Calculated properties

Pt<sub>8</sub>Sn [#139] by SevenNet-l3i5 (machine-learned potential) -> compression modulus 221 GPa
Y5ScRh3Pd3 [Imm2] by GGA-PBEsol -> compression modulus 113 GPa
Cs2Ti2TeSe3 [P1] by r²SCAN -> compression modulus 14 GPa
Ta<sub>3</sub>NbSi<sub>3</sub> [#63] by SevenNet-l3i5 (machine-learned potential) -> compression modulus 185 GPa
Fe<sub>3</sub>In [#194] by MACE-MPA-0 (machine-learned potential) -> compression modulus 108 GPa
Cu<sub>2</sub>Al<sub>2</sub>SeTe<sub>3</sub> [#5] by GGA-PBEsol -> compression modulus 61 GPa
PdAuAg4 [C2/m] by GGA-PBEsol -> compression modulus 140 GPa
Mg<sub>2</sub>Au<sub>2</sub>Ag<sub>3</sub> [#12] by PET-OMAD-S (machine-learned potential) -> compression modulus 99 GPa
Mg<sub>4</sub>CdHgZn<sub>2</sub>Se<sub>8</sub> [#6] by MACE-MPA-0 (machine-learned potential) -> compression modulus 46 GPa
MgHg<sub>3</sub>STe<sub>3</sub> [#6] by MACE-MPA-0 (machine-learned potential) -> compression modulus 36 GPa
La6CoSn2 [P-62m] by GGA-PBEsol -> compression modulus 50 GPa
BaCaZnP2 [Cmc21] by PET-OMat-S (machine-learned potential) -> compression modulus 48 GPa
Ni<sub>7</sub>Al<sub>3</sub> [#12] by MEAM (force field) -> compression modulus 173 GPa
LaRuIrP2 [P4/nmm] by PET-OMAD-S (machine-learned potential) -> compression modulus 155 GPa
Sr<sub>3</sub>CaAu<sub>2</sub>P<sub>2</sub> [#8] by r²SCAN -> compression modulus 34 GPa
TiMnO<sub>4</sub> [#13] by GGA-PBEsol (remark: not the ground state) -> compression modulus 231 GPa
Y<sub>2</sub>CSe [#166] by GGA-PBEsol -> compression modulus 104 GPa
AgHg<sub>2</sub>GaSe<sub>4</sub> [#40] by PET-OMat-S (machine-learned potential) -> compression modulus 45 GPa
Sn<sub>3</sub>Ge<sub>5</sub>Si<sub>4</sub> [#6] by HSE -> compression modulus 70 GPa
La<sub>2</sub>NiPtPd<sub>4</sub>B [#107] by MACE-MPA-0 (machine-learned potential) -> compression modulus 118 GPa
Hf<sub>2</sub>Nb<sub>2</sub>CN<sub>3</sub> [#10] by GGA-PBEsol -> compression modulus 294 GPa
W<sub>2</sub>Mo<sub>2</sub>NbCrC<sub>6</sub> [#8] by r²SCAN -> compression modulus 352 GPa
VRu<sub>4</sub>Ge<sub>3</sub> [#139] by PET-OMat-S (machine-learned potential) -> compression modulus 213 GPa
TaCo<sub>6</sub>Ge<sub>6</sub> [#191] by GGA-PBEsol -> compression modulus 205 GPa